Ir(EtCp)(chd) adsorbed on Ir(211) precovered with 7.7 NH per nm², 1.82 nm² cell, chd: 1,3-cyclohexadiene by optB88-vdW//rev-vdW-DF2 (remark: the same calculation in rev-vdW-DF2 missed its lab check on clean surfaces; an adsorbate's ring lies on the surface, and has nearly left its metal) → adsorption energy (negative if bound) -1.82 eV
gas-phase reaction between Al(CH₃)₂Cl and atomic Br yielding Al(CH₂)(CH₃)Cl and HBr by abstraction by PBE0-D3(BJ)//ωB97X-D3(BJ) (remark: the same calculation in ωB97M-V missed its lab check on activation energies; the saddle lies below the separated products) → activation enthalpy at 298 K (from separated reactants, doublet path) 19.1 kJ/mol
wurtzite AlN (P63mc), Au on Al's site, neutral, 2 unpaired electrons by GGA-PBEsol (remark: its small supercell probably lowers the symmetry; rough, as its electronic state depends on the k-points; sensitive to a small gap between the defect's levels) → stretching force constant between Au and N (the 2 nearest N) 6.7 eV/Å², stretching force constant between Au and N (the 3rd nearest N) 5.4 eV/Å², stretching force constant between Au and N (the 4th nearest N) 4.9 eV/Å²
amorphous phase of In-Ga-Zn-O with 2:1:1 cation stoichiometry, Ga atom (with a share of the trapped electrons; neighbours O at 1.99, 2.05, 2.06 and 2.18 Å; nearest metal Ga at 2.64 Å; 1.58 Å from the defect) at an O vacancy with one H 2.1 Å away (charge -1; as H on metal; the missing O was bonded to 2 Ga and 1 Zn; the metals nearest to the vacant site are Ga at 1.6 Å, Zn at 1.9 Å, Ga at 1.9 Å, Ga at 2.7 Å and Zn at 3.4 Å) by r²SCAN (remark: such values missed their lab check; a learned potential made the glass; it may ionize in a larger cell; metals trap two of the electrons, and in HSE06 such forms are almost never as stable as charge +1) → quadrupole coupling C_Q of ⁷¹Ga -14.5 MHz, field-gradient asymmetry η 0.53
CoSi (#198), B20 structure, tension along [110], transverse stresses relaxed by r²SCAN → strain energy (at 1% tensile strain) 1.0 meV/atom, strain energy (at 2.5% tensile strain) 6.3 meV/atom, strain energy (at 5% tensile strain) 24.1 meV/atom, strain energy (at 7.5% tensile strain) 51.1 meV/atom, strain energy (at 10% tensile strain) 85.2 meV/atom, strain energy (at 12.5% tensile strain) 124.2 meV/atom
monoclinic HfO₂ (#14), zirconium–silicon complex (ZrHf–SiHf), charge -1, spin 1/2, about C1 symmetry, nucleus: O with 3 Hf at 2.05 to 2.15 Å, 2.75 Å from the atom with the most spin by HSE → principal ¹⁷O hyperfine value (smallest in size) -26.6 MHz, principal ¹⁷O hyperfine value (middle in size) -26.8 MHz, principal ¹⁷O hyperfine value (largest in size) -35.5 MHz, core-polarization part of the isotropic ¹⁷O hyperfine coupling 1.66 MHz
amorphous In-Ga-O with In:Ga = 2:1, O atom (bonded to 3 In; 2.82 Å from the defect) at an O vacancy holding one H (charge -1; as H on metal; the missing O was bonded to 2 In and 1 Ga; nearest metals In at 1.9 Å, In at 2.0 Å, Ga at 2.8 Å, In at 3.4 Å and In at 3.4 Å) by LAK on r²SCAN geometries (remark: such values missed their lab check; a learned potential made the glass; it may ionize in a larger cell; metals trap two of the electrons, and in HSE06 such forms are almost never as stable as charge +1; includes a lasting rearrangement of the glass) → quadrupole coupling C_Q of ¹⁷O 2.61 MHz
SiH₂Cl₂ on clean RuO₂(110), non-dissociative adsorption, θ = 0.85 nm⁻² by r²SCAN+rVV10 (remark: the slab's magnetism is unchecked; the slab's magnetism is probably much exaggerated; at best metastable, as a reacted form is lower in r2SCAN+rVV10) → deformation energy of the surface 0.07 eV, deformation energy of the adsorbate 0.05 eV, interaction energy of the deformed adsorbate and surface -1.46 eV, nonlocal dispersion term of the adsorption energy -0.46 eV, zero-point energy change on adsorption 0.03 eV, highest harmonic wavenumber of the adsorbate 2358 cm-1
surface step Al(Me-amd)(CH₃)₂* → Al(CH₃)₂* + Me-amd* on the Al/Ru-terminated RuAl(110) surface, Me-amd: N,N'-dimethylacetamidinate by harmonic transition-state theory on optB88-vdW//rev-vdW-DF2 (remark: the same calculation in rev-vdW-DF2 missed its lab check on barriers; further bonds break past the saddle) → log10 of the forward rate constant in s⁻¹ (200 °C) 11.6, log10 of the forward rate constant in s⁻¹ (300 °C) 11.9, log10 of the forward rate constant in s⁻¹ (400 °C) 12.0, log10 of the backward rate constant in s⁻¹ (300 °C, per site at unit coverages) 9.3, log10 of the reaction probability per collision from the gas (300 °C) 0.0
ordered Hf₀.₅Zr₀.₅O₂ (#7), oxygen–tungsten complex (Oᵢ–W_Hf), polar orthorhombic phase, Hf and Zr in alternate (001) planes, charge +1, spin 1/2, about C1 symmetry, nucleus: Zr with 8 O at 2.13 to 2.46 Å, 4.4 Å from the atom with the most spin by r²SCAN on HSE06 geometries (remark: this charge is never the stable one) → net spin on the atom (in its Voronoi cell) 0.012 electrons
Ni(111) clean surface, reaction TiCl4 → TiCl3* + Cl* (dissociative adsorption), 0.83 nm² simulation cell by r²SCAN+rVV10 (remark: not checked against measurements) → adsorption energy before reaction (negative if bound) -2.69 eV, reaction energy (from the separated reactants to the product) -2.55 eV, reaction energy (from the separated reactants to the product, at the best site found) -2.75 eV
diamond cubic Si (Fd-3m), Zn on Si's site next to interstitial F, net spin 2 μB at charge +1 and 1 μB at charge 0 by DD-r²SCAN (remark: the spin is unsure; from an extrapolated curve; such values missed their lab check) → relaxation energy (charge +1, from the geometry of charge 0) 0.13 eV, Huang Rhys factor (charge +1, from the geometry of charge 0) 10
gas-phase ionizing electron–La(OAc)₃ collision yielding La(OAc)₂ + OAc⁺ + 2e (fragment ion rearranged) by r²SCAN-D4//ωB97X-D3(BJ) (remark: not checked against measurements) → thermochemical threshold energy at 0 K 13.55 eV
NH₂/OH/NH-terminated a-Si₂N₂O (1.7, 3.4 and 3.4 groups/nm², respectively), etch step (*N)(*O)2Si(OH) + H2O(g) → (*O)2Si(OH)2 + *NH (H2O breaking the Si-N back bond), at the Si atom initially coordinated to three O at 1.62, 1.63 and 1.63 Å and one N at 1.71 Å, breaking the 1.71 Å bond, 1.18 nm² supercell by r²SCAN+rVV10 (remark: one patch of a glass that a learned potential made; one site of one small amorphous model; the surface is metastable, as it has a lower form) → Hirshfeld charge of the reacting Si atom (at the transition state) 0.54 e, Hirshfeld charge of the reacting O atom (at the transition state) -0.26 e, Hirshfeld charge of the reacting H atom (at the transition state) 0.08 e
amorphous In-Ga-Zn oxide (In:Ga:Zn = 10:1:1), In atom (bonded to 6 O; 3.86 Å from the defect) at interstitial H (charge -1; as H on metal; nearest metals In at 1.8 Å, In at 2.8 Å, Zn at 2.9 Å, Ga at 3.2 Å and In at 3.2 Å) by r²SCAN (remark: not checked against measurements; a learned potential made the glass; usually not the lowest form at this charge; includes a lasting rearrangement of the glass; without the cell's charged background, about 0.2 eV higher per unit of positive charge; with the core hole its sign may differ) → initial-state In 1s binding-energy shift (relative to its element's mean in the defect-free film) 0.22 eV, initial-state In 1s binding-energy shift (relative to the same atom without the defect) 0.24 eV
perovskite SrHfO3 with 1 In for Hf and 1 interstitial H in 8 formula units, lowest arrangement found, stress-free, space group P1, pseudocubic axes a ≤ b ≤ c, single domain at 0 K and fixed strain by DFT-LDA (remark: the same calculation in r2SCAN+rVV10 missed its lab check) → mean static permittivity 25.5, static permittivity along a 22.8, static permittivity along b 24.2, static permittivity along c 29.5
amorphous In-Zn-O with In:Zn = 1:5, O atom (neighbours Zn at 1.99 Å (which has 4 O), Zn at 2.00 Å (4 O), In at 2.09 Å (4 O), In at 2.23 Å (5 O); 2.73 Å from the defect) at interstitial H (charge -1; as H on metal; nearest metals In at 1.8 Å, Zn at 2.7 Å, In at 2.8 Å, Zn at 2.9 Å and Zn at 2.9 Å) by r²SCAN ΔSCF (remark: not checked against measurements; a learned potential made the glass; usually not the lowest form at this charge; includes a lasting rearrangement of the glass; without the cell's charged background, about 0.2 eV higher per unit of positive charge) → core-level O 1s binding-energy shift (relative to its element's mean in the defect-free film) 0.36 eV
amorphous phase of In-Ga-Zn-O with 3:1:2 cation stoichiometry, In atom (neighbours O at 2.02, 2.10, 2.18 and 2.49 Å; H at 1.70 Å; nearest metal In at 3.19 Å; 1.7 Å from the defect) at an O vacancy with one H 2.3 Å away (charge -1; as H on metal; the missing O was bonded to 3 In and 1 Ga; the metals nearest to the vacant site are Ga at 1.8 Å, In at 2.1 Å, In at 2.3 Å, In at 2.7 Å and Zn at 3.0 Å) by HSE06 ΔSCF on r²SCAN geometries (remark: not checked against measurements; a learned potential made the glass; the structure isn't a minimum in HSE06; it may ionize in a larger cell; metals trap two of the electrons, and in HSE06 such forms are almost never as stable as charge +1; without the cell's charged background, about 0.2 eV higher per unit of positive charge) → core-level In 3d binding-energy shift (relative to its element's mean in the defect-free film) -0.11 eV
a bilayer of GaSe-type GaInSe2 (Se-Ga-In-Se from the bottom) on SnSe2 in AbC BccB stacking, sites lettered from the bottom, anions in capitals, strained to a common lattice by DFT-LDA (remark: not checked against measurements) → valence band maximum relative to the vacuum above -6.061 eV, conduction band minimum relative to the vacuum above -5.634 eV
beta-Ga₂O₃ (#12), zinc at an interstitial site (Znᵢ), q = +2, defect density 1×10²⁰ cm⁻³, without phonon-carrier scattering, orientational average by HSE06 (partly with r²SCAN force constants) + T-matrix and Boltzmann transport (remark: the same calculation in r2SCAN missed its lab check on dopants that give free carriers; the defect's scattering is probably a little low) → lattice thermal conductivity at 300 K (with only the defect's force-constant change, as if it had no mass) 12.4 W/(m K)
amorphous In-Zn-O with In:Zn = 1:2, In atom (bonded to 5 O at 2.08 to 2.30 Å), pristine, quenched model 4 by LAK on r²SCAN geometries (remark: such values missed their lab check, which had only other elements; a learned potential made the glass) → quadrupole coupling C_Q of ¹¹⁵In -148 MHz
hydroxylated α-Al2O3(0001), with 15.3 bridging OH per nm², C atom (in a molecule with no bond to the surface; bonded to 3 H and C; one of 6 alike) of intact adsorbed SiH2(NHtBu)2, coverage 0.73 per nm² by PBEsol ΔSCF on r²SCAN+rVV10 geometries (remark: its lab check passed, but had no case like this) → core-level C 1s binding energy (from the vacuum level of the adsorbate-free surface, calibrated to one measured line) 289.41 eV
amorphous Ga-Zn-O with Ga:Zn = 1:1, O atom (bonded to 2 Ga and 1 Zn; 3.01 Å from the defect) at an O vacancy holding two H (charge 0; as two H on metals; the missing O was bonded to 2 Ga and 1 Zn; nearest metals Ga at 1.8 Å, Ga at 2.1 Å, Zn at 2.1 Å, Ga at 3.5 Å and Zn at 3.7 Å) by LAK on r²SCAN geometries (remark: such values missed their lab check; a learned potential made the glass) → quadrupole coupling C_Q of ¹⁷O 6.11 MHz
amorphous In-Zn-O with In:Zn = 2:1, O atom (neighbours In at 2.07 Å (which has 6 O), In at 2.14 Å (5 O), In at 2.23 Å (6 O), In at 2.33 Å (6 O)), pristine structure from quench run 6, 1 eV line broadening, absolute energy scale set by the measured peak of ZnO by r²SCAN with a full core hole (remark: not checked against measurements; a learned potential made the glass) → peak cross-section of the O K-edge absorption (1st of 2 peaks) 1.10 Mb, peak cross-section of the O K-edge absorption (2nd of 2 peaks) 0.85 Mb
silicon–hydrogen bond cleavage by the NH₂O⁻ ion in water for silicon modeled as a Si(SiH₃)₂(OH)-H cluster, extra explicit waters: 3, etchant: 1 M, mechanism: associative by ωB97M-V/C-PCM//B3LYP-D4 (remark: this method missed its lab check) → Gibbs energy of the reactant complex relative to the separated reactants (25 °C) -28.5 kJ/mol, Gibbs energy of the first transition state relative to the separated reactants (Si-O forms and H transfer, 25 °C) 5.8 kJ/mol, Gibbs energy of the intermediate relative to the separated reactants (adduct, 25 °C) -13.5 kJ/mol, Gibbs energy of the second transition state relative to the separated reactants (Si-H breaks and 2 H transfers, 25 °C) 26.1 kJ/mol, Gibbs energy of the product complex relative to the separated reactants (25 °C) -93.8 kJ/mol
zinc-blende GaP (F-43m), Hg on Ga's site, charge 0, spin 1/2, about Cs symmetry, nucleus: P with 3 Ga at 2.33 to 2.34 Å and 1 Hg at 2.54 Å, with the most spin by r²SCAN on HSE06 geometries (remark: probably depends on the cell's size; sensitive to the k-mesh; the isotropic part lacks core polarization) → isotropic ³¹P hyperfine coupling a 79.1 MHz, axial ³¹P hyperfine coupling b (A∥ = a + 2b) 59.4 MHz
the aqueous equilibrium [Cr(H2O)6]³⁺ + I⁻ ⇌ [CrI(H2O)5]²⁺ + H2O by LC-ωPBE-D3(BJ)/SMD//B3LYP-D4 with no outer waters (remark: the same calculation in ωB97M-V/SMD missed its lab check; the method's mean absolute error on like measurements is 10.4 log units) → log10 of the binding constant at 25 °C 4.7
near-interfacial V_O defect with one S atom added, a-La₂O₃ on a-SiO₂, 1.8 Å into the a-La₂O₃ from interface 1 by HSE (remark: one site in one model; the defect moves or rebonds away from this site; its depth differs with its charge; this method missed its lab check) → isotropic S-33 hyperfine coupling of the atom with the most spin (charge state +1) 54.7 MHz
dangling bond on a silicon atom with two Si and one O nearest neighbors, in the vicinity of the HfSiO₄/Si(001) interface, 0.6 Å into the Si from interface 2, the lower (001) face of Si against HfSiO4, total charge 0, reaction: Si-H + H′2 → Si-H′ + HH′ by r²SCAN+rVV10 + transition-state theory with a kT/h prefactor (remark: one path at one site in one model; the same calculation in HSE06 missed its lab check) → log10 of the zero-point-corrected forward rate per second (at 125 °C) -12.3, log10 of the zero-point-corrected forward rate per second (at 400 °C) -1.8, log10 of the zero-point-corrected reverse rate per second (at 125 °C) -12.8, log10 of the zero-point-corrected reverse rate per second (at 400 °C) -2.1
pristine GaAs (110) facet, F atom (bonded to B; F-B 1.34 Å) of intact adsorbed BF3, adsorbed at an areal density of 0.74/nm² by PBEsol ΔSCF on r²SCAN+rVV10 geometries (remark: not checked against measurements) → core-level F 1s binding-energy shift (relative to F bonded to B in gaseous BF3) -3.86 eV
the reaction Ru(cymene)(chd)* + O* → Ru(cymene)* + cyclo[CH(O)CH2CH2CHCHCH]* on Ru(10-15), chd: 1,3-cyclohexadiene, cymene: p-cymene by RPBE//rev-vdW-DF2 (remark: an adsorbate's ring lies on the surface, and has nearly left its metal; the barrier may be far too high, as the path may not begin at the reactant's lowest pose; only an estimate, as no saddle converged) → activation barrier from the separately adsorbed reactants 1.31 eV
substitutional Ru on the Sc sublattice at the Al₃Sc(111)/N-terminated wurtzite AlN(000-1) coincidence interface, solute coverage 1 atom per 1.16 nm², 4:13 coincidence cell, 13.9° rotation, AlN strained 3.2% and 3.2% by r²SCAN (remark: not checked against measurements; an idealized interface, with no sites tried inside the AlN; the fracture surfaces are metastable; the conductor would break within itself first) → free-surface segregation energy from a substitutional site in bulk Al3Sc (negative if bound) (solute on the Al3Sc fracture surface) -1.63 eV